DFT results

With r²SCAN+rVV10, we obtain for monoclinic MnS2 (C2/m) an abs(CQ) for S of 4.43 MHz and a position of the highest-frequency peak in the sulfur NQR spectrum of 2.22 MHz.
Calculations on monoclinic BaSr2Au8Sn3 (C2/m) with DFT-r2SCAN yield an abs(CQ) for Sr of 9.51 MHz and a position of the highest-frequency peak in the strontium NQR spectrum of 1.57 MHz.
Calculations on rhombohedral Ba3GdLuS6 (R-3c) with r²SCAN+rVV10 yield an abs(CQ) for Gd of 551 MHz, a position of the highest-frequency peak in the gadolinium NQR spectrum of 275 MHz, a lutetium electric field gradient (Vzz) of -5.94 ×10²¹ V/m², an EFG asymmetry (Lu) of 0.00, an abs(CQ) for Lu of 501 MHz and a position of the highest-frequency peak in the lutetium NQR spectrum of 107 MHz.
With r²SCAN+rVV10, we obtain for tetragonal CsBa2SnS4Cl (I4/mcm) an abs(CQ) for S of 22.3 MHz, a position of the highest-frequency peak in the sulfur NQR spectrum of 11.2 MHz, a chlorine electric field gradient (Vzz) of -3.38 ×10²¹ V/m², an EFG asymmetry (Cl) of 0.00, an abs(CQ) for Cl of 6.67 MHz and a position of the highest-frequency peak in the chlorine NQR spectrum of 3.34 MHz.